Crystal & Case & Functional & Remark & Si 2p3/2 BE (vs. E_vac of the adsorbate-free surface, one-point calibration to experiment) [eV] & Si 2p3/2 CLS relative to the substrate component [eV] & Si 2p3/2 initial-state shift vs. the substrate line [eV] & Final-state (screening) contribution to the Si 2p3/2 binding energy shift from the substrate line [eV] \\
\hline
p(2×2) asymmetric-dimer reconstruction of clean Si(100) & surface Si atom (bonded to 3 Si, and to Cl of the adsorbate; 0.4 Å below the adsorbate-free surface's top heavy atom) beside intact adsorbed AlMe2Cl, coverage 0.85 per nm² & r²SCAN ΔSCF on r²SCAN+rVV10 geometries & its lab check passed, but had no case like this; partly dissociated, with a bond stretched by over 18%; at best metastable, as a reacted form is lower & 105.07 & 0.83 & 0.69 & 0.14 \\
amorphous SiO2 surface at a coverage of 4.1 F atoms per nm² & surface Si atom (bonded to 3 O, and to O of the adsorbate; 3.4 Å below the adsorbate-free surface's top heavy atom) beside reacted MeCHO (inserted into a surface Si-O bond), coverage 0.69 per nm² & r²SCAN ΔSCF on r²SCAN+rVV10 geometries & its lab check passed, but had no case like this; one small patch, and a learned potential made the glass; the surface is metastable, as it has a lower form; other products may be lower & 109.16 & -0.35 & -0.29 & -0.06 \\